Calculated properties

* phosphosilicate glass with one P to eight Si (modelled as Si32P4O74), reaction Si-O + CH3OH → Si-OCH3 + H-O of one molecule with one Si-O bond, at one 1.61 Å bond picked as typical, with the attacked Si bonded to 4 O, and the leaving O to 2 Si at an angle of 132° to the bond: r2SCAN+rVV10 (remark: barely checked against measurements; the glass is a bond-switching model; probably about 0.2 eV too low, to judge by coupled cluster on molecules) transition-state energy (relative to the free gas and the empty glass) 1.69 eV, activation barrier (from the molecule's lowest state beside the bond) 2.32 eV
* densified a-SiO2, reaction Si-O + H2 → Si-H + H-O of one molecule with one Si-O bond, one bond chosen as representative, 1.63 Å long, coordination 4 O at the attacked Si and 2 Si at the leaving O, angle at that O 131°: rev-vdW-DF2 on r2SCAN+rVV10 geometries (remark: barely checked against measurements; the glass is a bond-switching model; probably about 0.2 eV too low, to judge by coupled cluster on molecules; a higher saddle may lie on the way) transition-state energy (relative to the free gas and the empty glass) 2.62 eV, activation barrier (from the molecule's lowest state beside the bond) 2.60 eV
* H-free amorphous silicon oxycarbide with 9 at.% C (Si42C10O64 model), reaction Si-O + H2S → Si-SH + H-O of one molecule with one Si-O bond, at a typical Si–O–Si linkage of 131°, breaking bond 1.67 Å, target Si bonded to 3 O and 1 C, leaving O to 2 Si: r2SCAN+rVV10 (remark: barely checked against measurements; the glass is a bond-switching model; other bonds change too; probably about 0.2 eV too low, to judge by coupled cluster on molecules; the highest of 2 saddles) transition-state energy (relative to the free gas and the empty glass) 2.42 eV, activation barrier (from the molecule's lowest state beside the bond) 2.89 eV
* Ge(111) with a full layer of H, one on each top Ge atom, etch step (*Ge)GeBr3 + Br(g) → *Ge• + GeBr4(g) (Br• breaking the last Ge-Ge back bond; once the site has reacted with 2 HBr), surface unit cell of 1.25 nm²: RPBE//r2SCAN+rVV10 (remark: r2SCAN+rVV10 missed its lab check on barriers; a barrierless path may exist; its electronic state is in doubt; semilocal DFT tends to lower or remove radicals' barriers; without the halogen atom's spin-orbit coupling) transition-state energy (relative to the separated reactants) 0.28 eV
* Si(100)-(2×1), with one F on each dimer atom, etch step (*Si)SiF3 + Cl(g) → *Si• + SiClF3(g) (Cl• breaking the last Si-Si back bond; once the site has reacted with 2 F2), 1.18 nm² cell: r2SCAN+rVV10 (remark: this method missed its lab check on barriers; a barrierless path may exist; semilocal DFT tends to lower or remove radicals' barriers; without the halogen atom's spin-orbit coupling) transition-state energy (relative to the separated reactants) -0.03 eV
* a-TiSi2O6, reaction Ti-O + NH3 → Ti-NH2 + H-O of one molecule with one Ti-O bond, for cleavage of one 2.18 Å bond chosen for its low final-state energy, with attack on Ti bound to 6 O and the leaving O bridging 3 Ti at 92° and 98° to the cleaved bond: rev-vdW-DF2 on r2SCAN+rVV10 geometries (remark: barely checked against measurements; a learned potential made the glass; other bonds change too; probably about 0.2 eV too low, to judge by coupled cluster on molecules; the search is unsure in glasses with a metal) transition-state energy (relative to the free gas and the empty glass) 0.36 eV
* Si30C10O55H30 model of organosilicate glass (SiCOH) with a methyl-to-silicon ratio of 1:3, reaction Si-CH3 + HBr → Si-Br + CH4 of one molecule with one Si-CH3 bond, one bond chosen as representative, 1.83 Å long, coordination 3 O + 1 C at the attacked Si and 3 H + 1 Si at the leaving C, angles to the bond at that C 110°, 110°, 112°: r2SCAN+rVV10 (remark: barely checked against measurements; the glass is a bond-switching model; probably about 0.2 eV too low, to judge by coupled cluster on molecules) transition-state energy (relative to the free gas and the empty glass) 1.65 eV, activation barrier (from the molecule's lowest state beside the bond) 1.59 eV
* a-InGaZnO4, reaction Ga-O + CH3OH → Ga-OCH3 + H-O of one molecule with one Ga-O bond, lowest-lying among such bonds considered: PBE0-D3(BJ) on r2SCAN+rVV10 geometries (remark: barely checked against measurements; a learned potential made the glass; probably about 0.2 eV too low, to judge by coupled cluster on molecules; the search is unsure in glasses with a metal; the molecule may have easier ways to react) transition-state energy (relative to the free gas and the empty glass) 0.73 eV
* amorphous Si40C44H60 (SiC:H, [H] = 42 at.%), reaction Si-Si + CH3OH → Si-OCH3 + H-Si of one molecule with one Si-Si bond, reaction at one typical bond 2.47 Å long, with 3 C and 1 Si around the attacked silicon and 3 C and 1 Si around the outgoing one, whose remaining bonds lie 94°, 119° and 126° from the reacting bond: rev-vdW-DF2 on r2SCAN+rVV10 geometries (remark: barely checked against measurements; the glass is a bond-switching model; probably about 0.2 eV too low, to judge by coupled cluster on molecules) transition-state energy (relative to the free gas and the empty glass) 2.95 eV, activation barrier (from the molecule's lowest state beside the bond) 0.90 eV
* silicon (amorphous, hydrogenated, 10 at.% H, cell formula H12Si108), reaction Si-Si + HCl → Si-Cl + H-Si of one molecule with one Si-Si bond, mean from a sample of 2 typical bonds: rev-vdW-DF2 on r2SCAN+rVV10 geometries (remark: barely checked against measurements; a learned potential made the glass; some cells of the glass have a lower form; probably about 0.2 eV too low, to judge by coupled cluster on molecules; many such bonds gave no path; the molecule may have easier ways to react; at some sites the attacked bond doesn't fully break) transition-state energy (relative to the free gas and the empty glass) 0.64 eV
* non-crystalline SiO2 with 1 mol of OH per 6 mol of Si (simulation cell Si36O75H6), reaction Si-OH + H2S → Si-SH + H2O of one molecule with one Si-OH bond, lowest-lying among such bonds considered: rev-vdW-DF2 on r2SCAN+rVV10 geometries (remark: barely checked against measurements; the glass is a bond-switching model; probably about 0.2 eV too low, to judge by coupled cluster on molecules) transition-state energy (relative to the free gas and the empty glass) 1.20 eV
* silicon-rich hydrogenated amorphous silicon nitride (SiN:H) with 13% H (modelled as Si52N56H16), reaction Si-Si + HCl → Si-Cl + H-Si of one molecule with one Si-Si bond, at one 2.41 Å bond picked as typical, with the attacked Si bonded to 1 H, 2 N and 1 Si, and the leaving Si to 3 N and 1 Si at angles of 107°, 110° and 111° to the bond: rev-vdW-DF2 on r2SCAN+rVV10 geometries (remark: barely checked against measurements; the glass is a bond-switching model; other bonds change too; probably about 0.2 eV too low, to judge by coupled cluster on molecules) transition-state energy (relative to the free gas and the empty glass) 2.26 eV, activation barrier (from the molecule's lowest state beside the bond) 0.68 eV
* hydroxylated m-HfO2(-111) with 2.3 terminal and 2.3 bridging OH groups per nm², reaction O-H* + Mn(EtCp)2 → O-Mn(EtCp)* + EtCpH (first ligand exchange), surface cell area 1.31 nm²: r2SCAN+rVV10 (remark: this method missed its lab check on barriers; a lower path may exist; crowded by its periodic images; the gas's spin state is unsure) transition-state energy (relative to the separated reactants) -1.12 eV
* amorphous Ga2O3, reaction Ga-O + H2S → Ga-SH + H-O of one molecule with one Ga-O bond, mean over 2 typical bonds: rev-vdW-DF2 on r2SCAN+rVV10 geometries (remark: barely checked against measurements; a learned potential made the glass; probably about 0.2 eV too low, to judge by coupled cluster on molecules; the search is unsure in glasses with a metal; many such bonds gave no path; the molecule may have easier ways to react; at some sites the attacked bond doesn't fully break) transition-state energy (relative to the free gas and the empty glass) 2.48 eV
* a-Al2SiO5, reaction Si-O + H2 → Si-H + H-O of one molecule with one Si-O bond, attack on Si with 4 O ligands, at one bond of length 1.57 Å selected for a low TS, leaving O attached to 1 Si and 1 Al at 147° relative to the bond: r2SCAN+rVV10 (remark: barely checked against measurements; a learned potential made the glass; other bonds change too; probably about 0.2 eV too low, to judge by coupled cluster on molecules; the search is unsure in glasses with a metal; the highest of 2 saddles; the attacked bond doesn't fully break) transition-state energy (relative to the free gas and the empty glass) 1.42 eV, activation barrier (from the molecule's lowest state beside the bond) 1.34 eV
* a-SnO2, reaction Sn-O + H2 → Sn-H + H-O of one molecule with one Sn-O bond, for one representative 2.03 Å Sn–O bond, attacked Sn coordinated by 6 O, leaving O by 3 Sn, at 107° and 127° to the breaking bond: PBE0-D3(BJ) on r2SCAN+rVV10 geometries (remark: barely checked against measurements; a learned potential made the glass; probably about 0.2 eV too low, to judge by coupled cluster on molecules; the search is unsure in glasses with a metal; reducing the cations instead may be far more favourable; the attacked bond doesn't fully break) transition-state energy (relative to the free gas and the empty glass) 2.13 eV, activation barrier (from the molecule's lowest state beside the bond) 1.86 eV